{"compound": "Pd at the Ir(111)/TiN(111) coincidence interface with Ti-terminated TiN", "system": "one impurity atom per 1.02 nm², near-coincidence match of 16:13 surface cells, in-plane rotation 13.9°, misfit accommodated by straining TiN 0.8% and 0.8%", "method": "PBEsol", "remark": "the same calculation in r2SCAN missed its lab check; an idealized interface, with no sites tried inside the TiN; the conductor would break within itself first", "Rice-Wang change in work of separation per solute atom, solute on the Ir fracture surface (negative if embrittling) [eV]": -0.25}
{"compound": "Sn at the coincidence interface of Rh(111) with Si-terminated 3C-SiC(111)", "system": "one solute atom per 0.75 nm², matched at 4:3 surface cells, rotated by 30°, SiC strained by 0.7% and 0.7%", "method": "RPBE", "remark": "the same calculation in r2SCAN missed its lab check; an idealized interface, with no sites tried inside the SiC; the conductor would break within itself first; includes a transfer of charge that parted faces wouldn't have", "Δ(2γ_int) per solute atom in the Rice-Wang model, solute on the SiC fracture surface (negative = embrittling) [eV]": -0.83}
{"compound": "As at the Σ17 (530)/[001] STGB of body-centered cubic Mo", "system": "areal solute density 1/0.87 nm⁻²", "method": "r2SCAN", "remark": "only its sign was checked against measurements", "Rice-Wang change in work of separation per solute atom, solute left in its as-cleaved position (negative if embrittling) [eV]": -1.90, "segregation-induced change in ideal work of fracture per unit area, solute staying at its as-cleaved site [J m-2]": -0.35}
{"compound": "Pd at the Cu(111)/Ti(0001) coincidence interface", "system": "one impurity atom per 0.66 nm², near-coincidence match of 4:3 surface cells, in-plane rotation 30°, misfit accommodated by straining the titanium -0.6% and -0.6%", "method": "RPBE", "remark": "the same calculation in r2SCAN missed its lab check; an idealized interface, with no sites tried inside the Ti; the conductor would break within itself first", "Rice-Wang change in work of separation per solute atom, solute on the Ti fracture surface (negative if embrittling) [eV]": -0.43}
{"compound": "Zn solute in the Σ19 (331)/[1-10] symmetrical tilt grain boundary of fcc Cu", "system": "areal solute density 1/1.11 nm⁻²", "method": "RPBE", "remark": "only its sign in r2SCAN was checked against measurements", "solute-induced change in the work of separation per solute atom in the Rice-Wang model, lowest-energy site on either fracture surface (negative = embrittling) [eV]": -0.18}
{"compound": "Ti substituting on the Co sublattice at the symmetric Σ9 (221)[1-10] tilt grain boundary in C1 (fluorite) CoSi2", "system": "areal solute density 1/1.27 nm⁻²", "method": "PBEsol", "remark": "not checked against measurements; the fracture surfaces are metastable", "solute-induced change in the work of separation per solute atom in the Rice-Wang model, lowest-energy site on either fracture surface (negative = embrittling) [eV]": 0.76}
{"compound": "grain-boundary Ru in bcc W, S3 (111)[1-10] symmetric tilt boundary", "system": "areal solute density 1/0.70 nm⁻²", "method": "RPBE", "remark": "only its sign in r2SCAN was checked against measurements", "solute-induced change in the work of separation per solute atom in the Rice-Wang model, lowest-energy site on either fracture surface (negative = embrittling) [eV]": -0.14}
{"compound": "θ-CuAl2(001) (Al-terminated)/WC-type TaN(0001) (Ta-terminated) CSL interface with W in place of Cu", "system": "one impurity atom per 1.08 nm², near-coincidence match of 3:15 surface cells, in-plane rotation 15°, misfit accommodated by straining TaN 0.1% and -3.7%", "method": "r2SCAN", "remark": "this method missed its lab check; an idealized interface, with no sites tried inside the TaN; may depend strongly on the coverage; the host has moments that may be an artifact; the conductor would break within itself first; the fracture surfaces are metastable", "Δ(2γ_int) per solute atom in the Rice-Wang model, solute on the CuAl2 fracture surface (negative = embrittling) [eV]": -0.63, "change in work of separation per unit area, solute on the CuAl2 fracture surface [J m-2]": -0.09}
{"compound": "hafnium at the coincidence interface of copper (111) with silicon-terminated 3C-SiC(111)", "system": "one impurity atom per 0.72 nm², near-coincidence match of 13:9 surface cells, in-plane rotation 13.9°, misfit accommodated by straining SiC -1.4% and -1.4%", "method": "r2SCAN", "remark": "this method missed its lab check; an idealized interface, with no sites tried inside the SiC; the conductor would break within itself first", "Rice-Wang change in work of separation per solute atom, solute on the Cu fracture surface (negative if embrittling) [eV]": 0.69, "work of separation with solute minus that without, per area (solute on the Cu side of the fracture) [J m-2]": 0.15}
{"compound": "Al-for-Mo substitution at the CSL interface of tetragonal MoSi2(110) and WC-type TaN(0001) (Ta-terminated)", "system": "one impurity atom per 0.71 nm², near-coincidence match of 4:9 surface cells, in-plane rotation 0.1°, misfit accommodated by straining TaN 2.8% and 2.5%", "method": "PBEsol", "remark": "the same calculation in r2SCAN missed its lab check; an idealized interface, with no sites tried inside the TaN; the conductor would break within itself first", "Δ(2γ_int) per solute atom in the Rice-Wang model, solute on the TaN fracture surface (negative = embrittling) [eV]": -0.43}
{"compound": "Al at the Cu(111)/W(110) coincidence interface", "system": "one impurity atom per 1.11 nm², near-coincidence match of 10:8 surface cells, in-plane rotation 5.3°, misfit accommodated by straining the tungsten -0.3% and -2.3%", "method": "PBEsol", "remark": "the same calculation in r2SCAN missed its lab check; an idealized interface, with no sites tried inside the W; the conductor would break within itself first", "Rice-Wang change in work of separation per solute atom, solute on the W fracture surface (negative if embrittling) [eV]": 0.45}
{"compound": "Cl at the Ru/Ti coincidence interface (Ru(0001) ∥ Ti(0001))", "system": "one impurity atom per 1.01 nm², near-coincidence match of 16:13 surface cells, in-plane rotation 13.9°, misfit accommodated by straining the titanium 2.2% and 2.2%", "method": "PBEsol", "remark": "the same calculation in r2SCAN missed its lab check; an idealized interface, with no sites tried inside the Ti; a lower structure may exist; a lower, rearranged form isn't counted; the conductor would break within itself first", "Rice-Wang change in work of separation per solute atom, solute on the Ru fracture surface (negative if embrittling) [eV]": -4.35}